DFT results

Compound  Space group  Theory  Result  measured
triclinic Be2Y2O5  P-1, No. 2  r2SCAN  volumetric mass density 4.07 g/cm3; decomposition energy ΔE_d (compound minus competing phases) 105 meV atom⁻¹; E_coh 6.71 eV atom⁻¹  -
calcio-olivine (Ca2SiO4)  -  r2SCAN  volumetric mass density 2.98 g/cm3; decomposition energy ΔE_d (compound minus competing phases) -24 meV atom⁻¹; E_coh 6.21 eV atom⁻¹  density 2.97 g/cm³ (γ (shannonite))
La5SbSe4  I4/mmm  PBE  volumetric mass density 6.29 g/cm3; decomposition energy ΔE_d (compound minus competing phases) 16 meV atom⁻¹; E_coh 5.27 eV atom⁻¹; total density of states (TDOS) at E_F 0.58 per eV per atom  -
Au3AsSe3  R3c  r2SCAN+D4  volumetric mass density 9.05 g/cm3; decomposition energy ΔE_d (compound minus competing phases) 40 meV atom⁻¹  -
cubic Sn3Zn5Ni8  Pm-3m, No. 221  r2SCAN  volumetric mass density 9.22 g/cm3; decomposition energy ΔE_d (compound minus competing phases) 65 meV atom⁻¹; E_coh 3.57 eV atom⁻¹; total density of states (TDOS) at E_F 0.48 per eV per atom  -
La2Pt3Pb2Bi2  P-4m2  r2SCAN+rVV10  volumetric mass density 11.69 g/cm3; decomposition energy ΔE_d (compound minus competing phases) 41 meV atom⁻¹; E_coh 5.03 eV atom⁻¹; total density of states (TDOS) at E_F 0.32 per eV per atom  -
trigonal ThMg2I6  P3m1, No. 156  r2SCAN+rVV10  volumetric mass density 5.48 g/cm3; decomposition energy ΔE_d (compound minus competing phases) 4 meV atom⁻¹; E_coh 3.31 eV atom⁻¹  -
cubic Sb2O3  -  r2SCAN  volumetric mass density 5.37 g/cm3; decomposition energy ΔE_d (compound minus competing phases) -57 meV atom⁻¹; E_coh 4.13 eV atom⁻¹  density 5.5 g/cm³ (senarmontite, single crystal); Sb2O3 (phase not stated): cohesive energy 4.14 eV per atom (heats of formation)
monoclinic WCrKF7  Cm, No. 8  r2SCAN+U  volumetric mass density 4.93 g/cm3; decomposition energy ΔE_d (compound minus competing phases) 116 meV atom⁻¹  -
Gd2CH2  P-3m1  r2SCAN  volumetric mass density 7.49 g/cm3; decomposition energy ΔE_d (compound minus competing phases) 17 meV atom⁻¹; E_coh 4.64 eV atom⁻¹; total density of states (TDOS) at E_F 0.05 per eV per atom  -
Hf2Cr3Fe  R-3m  PBE  volumetric mass density 10.81 g/cm3; decomposition energy ΔE_d (compound minus competing phases) 27 meV atom⁻¹; E_coh 5.15 eV atom⁻¹; total density of states (TDOS) at E_F 0.90 per eV per atom  -
SrCoTeO6  P312  r2SCAN  volumetric mass density 5.16 g/cm3; decomposition energy ΔE_d (compound minus competing phases) -26 meV atom⁻¹; E_coh 4.57 eV atom⁻¹  -
NaLaS2  P63mc  r2SCAN+rVV10  volumetric mass density 3.67 g/cm3; decomposition energy ΔE_d (compound minus competing phases) 44 meV atom⁻¹; E_coh 4.97 eV atom⁻¹  -
cubic NaB6  Pm-3m, No. 221  PBE  volumetric mass density 2.02 g/cm3; decomposition energy ΔE_d (compound minus competing phases) 35 meV atom⁻¹; E_coh 5.53 eV atom⁻¹; total density of states (TDOS) at E_F 0.17 per eV per atom  NaB6 (phase not stated): density 2.12 g/cm³ (300 K, pycnometric)
Y2Hf5O13  P1  PBE  volumetric mass density 8.72 g/cm3; decomposition energy ΔE_d (compound minus competing phases) 22 meV atom⁻¹; E_coh 7.54 eV atom⁻¹  -
rhombohedral Al7Ni6  R-3m, No. 166  r2SCAN  volumetric mass density 5.57 g/cm3; decomposition energy ΔE_d (compound minus competing phases) 12 meV atom⁻¹; E_coh 4.73 eV atom⁻¹; total density of states (TDOS) at E_F 0.30 per eV per atom  -
trigonal SrI2O6  P-3, No. 147  r2SCAN+rVV10  volumetric mass density 5.07 g/cm3; decomposition energy ΔE_d (compound minus competing phases) 45 meV atom⁻¹; E_coh 3.59 eV atom⁻¹  SrI2O6 (P-1): density 5.045 g/cm³ (288 K)
LaCu2O4  I41/a  PBEsol  volumetric mass density 6.62 g/cm3; total density of states (TDOS) at E_F 0.24 per eV per atom  -
orthorhombic Al3O3N  Ima2, No. 46  r2SCAN  volumetric mass density 3.72 g/cm3; decomposition energy ΔE_d (compound minus competing phases) 70 meV atom⁻¹; E_coh 6.20 eV atom⁻¹  Al3O3N (cubic, Fd-3m): density 3.78 g/cm³ (calculated from lattice parameter)
trigonal Bi2RbF7  P-3m1, No. 164  r2SCAN  volumetric mass density 6.83 g/cm3; decomposition energy ΔE_d (compound minus competing phases) 76 meV atom⁻¹; E_coh 3.79 eV atom⁻¹  -
tetragonal PdMnAs  P4/nmm, No. 129  r2SCAN  volumetric mass density 8.03 g/cm3; decomposition energy ΔE_d (compound minus competing phases) 37 meV atom⁻¹; E_coh 3.82 eV atom⁻¹; total density of states (TDOS) at E_F 0.29 per eV per atom  -
tetragonal FeCuTl2F6  I4/mmm, No. 139  r2SCAN+U  volumetric mass density 7.15 g/cm3  -
HgSe6Br2  C2/m  r2SCAN+rVV10  volumetric mass density 5.58 g/cm3; decomposition energy ΔE_d (compound minus competing phases) 24 meV atom⁻¹; E_coh 2.37 eV atom⁻¹  -
tetragonal InAgPo2  I-42d, No. 122  HSE06  volumetric mass density 7.09 g/cm3; decomposition energy ΔE_d (compound minus competing phases) -15 meV atom⁻¹  -
Ta2Nb2B3C  Cmcm  PBE  volumetric mass density 10.74 g/cm3; decomposition energy ΔE_d (compound minus competing phases) 28 meV atom⁻¹; E_coh 7.84 eV atom⁻¹; total density of states (TDOS) at E_F 0.38 per eV per atom  -
orthorhombic Cr2CsF6  Imma, No. 74  r2SCAN+U+rVV10  volumetric mass density 4.11 g/cm3; decomposition energy ΔE_d (compound minus competing phases) 2 meV atom⁻¹  -
Rb2CoO3  Cmcm  r2SCAN  volumetric mass density 3.88 g/cm3; decomposition energy ΔE_d (compound minus competing phases) 26 meV atom⁻¹; E_coh 3.91 eV atom⁻¹  -
Gd3Ni2  R-3  r2SCAN  volumetric mass density 8.56 g/cm3; decomposition energy ΔE_d (compound minus competing phases) 17 meV atom⁻¹; E_coh 4.51 eV atom⁻¹; total density of states (TDOS) at E_F 0.73 per eV per atom  -
orthorhombic FeNi3O4  Cmmm, No. 65  r2SCAN+U  volumetric mass density 6.52 g/cm3; decomposition energy ΔE_d (compound minus competing phases) 56 meV atom⁻¹  -
tetragonal Th2HoAs3  I4/mmm, No. 139  r2SCAN  volumetric mass density 8.99 g/cm3; decomposition energy ΔE_d (compound minus competing phases) 8 meV atom⁻¹; total density of states (TDOS) at E_F 0.43 per eV per atom  -
elpasolite AlNaRb2F6  Fm-3m, No. 225  r2SCAN  volumetric mass density 3.94 g/cm3; decomposition energy ΔE_d (compound minus competing phases) -46 meV atom⁻¹; E_coh 4.60 eV atom⁻¹  -
monoclinic VMgSrN3  P2_1, No. 4  PBEsol  volumetric mass density 4.00 g/cm3  -